First-principles data

DD-PBE0 predicts that GeSn₂SiO₈ [Cmm2] (cell parameters taken from HfSn₂SiO₈) has a computed Eg of 2.84 eV. DFT (PBEsol) predicts that SrZnSn [P63/mmc] has an average volume per atom of 27.1 A^3/atom.